Simulation summary

| formula | space group | system | theory | remark | result |
|---|---|---|---|---|---|
| MnOsSi$_{2}$ | No. 4 | - | mTASK | - | density of states within about 0.2 eV of the Fermi level 0.167 states/eV per atom; spin polarisation near the Fermi level -78.00 %; largest spin moment on one atom 3.161 μB |
| NiAl | No. 166 | - | SCAN | - | density of states within about 0.2 eV of the Fermi level 0.389 states/eV per atom; mean Fermi velocity 6.490 10⁵ m/s |
| Hf$_{3}$AlN$_{2}$ | No. 71 | - | revTPSS | - | density of states within about 0.2 eV of the Fermi level 0.292 states/eV per atom |
| SnAu$_{2}$SbBi$_{2}$ | No. 8 | at 1 GPa | r2SCAN | - | density of states within about 0.2 eV of the Fermi level 0.300 states/eV per atom |
| Hf4InGaC2 | R-3m | - | r2SCAN | - | density of states within about 0.2 eV of the Fermi level 0.239 states/eV per atom |
| MgPtNiIn | No. 216 | - | TM | - | density of states within about 0.2 eV of the Fermi level 0.518 states/eV per atom; mean Fermi velocity 6.596 10⁵ m/s |
| Lu$_{3}$Zn$_{4}$Si$_{2}$ | No. 189 | - | HSE06 | - | density of states within about 0.2 eV of the Fermi level 0.296 states/eV per atom; shear modulus (Hill average) 68.89 GPa; Young's modulus (Hill average) 164.0 GPa; elastic constant C11 162.8 GPa; elastic constant C12 41.90 GPa; elastic constant C13 55.29 GPa |
| Al$_{2}$B$_{2}$P$_{3}$As | No. 156 | - | LDA | doubtful | density of states within about 0.2 eV of the Fermi level 0.084 states/eV per atom |
| TmCuGe | No. 186 | +2.4% uniaxial strain along [11-20], other dimensions held | PBEsol | - | density of states within about 0.2 eV of the Fermi level 2.865 states/eV per atom; spin polarisation near the Fermi level -84.59 %; largest spin moment on one atom 1.450 μB; energy relative to the unstrained cell 5.973 meV/atom; uniaxial stress, positive in tension 4.100 GPa |
| Pd$_{3}$Cu$_{7}$ | No. 12 | +2.4% uniaxial strain along [001], other dimensions held | LDA | - | density of states within about 0.2 eV of the Fermi level 0.318 states/eV per atom |
| HfRh$_{2}$Al$_{5}$ | No. 8 | - | r2SCAN | - | density of states within about 0.2 eV of the Fermi level 0.442 states/eV per atom |
| Ti$_{2}$MoPd | No. 123 | - | r2SCAN | - | density of states within about 0.2 eV of the Fermi level 0.643 states/eV per atom; mean Fermi velocity 3.559 10⁵ m/s; shear modulus (Hill average) 47.82 GPa; Young's modulus (Hill average) 131.4 GPa; elastic constant C13 111.2 GPa; elastic constant C33 281.7 GPa |
| TiCo | No. 221 | +2% biaxial strain in the (110) plane | PBEsol+SOC | - | density of states within about 0.2 eV of the Fermi level 1.171 states/eV per atom; largest spin moment on one atom 0.710 μB; largest orbital moment on one atom, in size 0.027 μB |
| Sc$_{4}$IrPt$_{2}$Zn | No. 166 | - | HSE06 | - | density of states within about 0.2 eV of the Fermi level 0.377 states/eV per atom |
| Sc$_{2}$TiC$_{2}$ | No. 12 | on the lattice of Sc2MnC2 | AM05 | - | density of states within about 0.2 eV of the Fermi level 0.678 states/eV per atom |
| BaPdSn$_{2}$ | No. 63 | - | AM05 | - | density of states within about 0.2 eV of the Fermi level 0.350 states/eV per atom |
| YSe | No. 225 | on the lattice of YPo | PBEsol+SOC | - | density of states within about 0.2 eV of the Fermi level 0.758 states/eV per atom; mean Fermi velocity 6.072 10⁵ m/s |
| VIr$_{4}$Pd$_{3}$ | No. 139 | - | WC+SOC | - | density of states within about 0.2 eV of the Fermi level 0.934 states/eV per atom |
| Cu$_{2}$CrI$_{6}$ | No. 146 | - | rev-vdW-DF2+SOC | - | density of states within about 0.2 eV of the Fermi level 0.737 states/eV per atom; largest spin moment on one atom 2.944 μB; largest orbital moment on one atom, in size 0.025 μB |
| MgCo6GaC2 | Fm-3m | - | LDA | - | density of states within about 0.2 eV of the Fermi level 0.830 states/eV per atom; largest spin moment on one atom 0.000 μB |
| AgCuPS$_{4}$ | No. 82 | +1.5% biaxial strain in the (001) plane | SCAN+rVV10 | doubtful: the average over energy may be far from the value at the Fermi level itself, and can even change the other way | density of states within about 0.2 eV of the Fermi level 0.607 states/eV per atom |
| HfZr$_{2}$In | No. 123 | - | AM05 | - | density of states within about 0.2 eV of the Fermi level 0.773 states/eV per atom |
| Cu$_{2}$Te | No. 129 | - | rVV10 | - | density of states within about 0.2 eV of the Fermi level 0.296 states/eV per atom; energy relative to the C2/m structure 92.79 meV/atom |
| Fe$_{3}$PtNi$_{4}$ | No. 47 | - | PBEsol | - | density of states within about 0.2 eV of the Fermi level 0.875 states/eV per atom; spin polarisation near the Fermi level -57.71 %; largest spin moment on one atom 2.832 μB |
| Ir2AgZn5 | I4/mmm | +1% uniaxial strain along [100] | r2SCAN | - | density of states within about 0.2 eV of the Fermi level 0.399 states/eV per atom; energy relative to the unstrained cell 0.837 meV/atom; uniaxial stress, positive in tension 1.518 GPa |
| HfNi$_{7}$ | No. 187 | - | HSE06 | doubtful: the cell isn't fully relaxed | density of states within about 0.2 eV of the Fermi level 0.315 states/eV per atom; spin polarisation near the Fermi level -23.78 %; largest spin moment on one atom 0.995 μB |
| Cu$_{4}$Sn | No. 166 | - | TM | - | density of states within about 0.2 eV of the Fermi level 0.292 states/eV per atom |
| YReNi$_{4}$ | No. 216 | - | r2SCAN | - | density of states within about 0.2 eV of the Fermi level 0.771 states/eV per atom; spin polarisation near the Fermi level -67.97 %; largest spin moment on one atom 1.962 μB |
| LuCuSn$_{2}$ | No. 129 | - | r2SCAN | doubtful | density of states within about 0.2 eV of the Fermi level 0.349 states/eV per atom |
| Y$_{2}$Ag$_{6}$Al | No. 12 | - | SG4 | - | density of states within about 0.2 eV of the Fermi level 0.468 states/eV per atom |
| Ir$_{3}$GaC | No. 221 | - | AM05 | - | density of states within about 0.2 eV of the Fermi level 0.759 states/eV per atom |
| BaIrGeO$_{6}$ | No. 149 | -1% biaxial strain in the (0001) plane | PBEsol | - | density of states within about 0.2 eV of the Fermi level 0.603 states/eV per atom; spin polarisation near the Fermi level 32.69 %; largest spin moment on one atom 1.030 μB |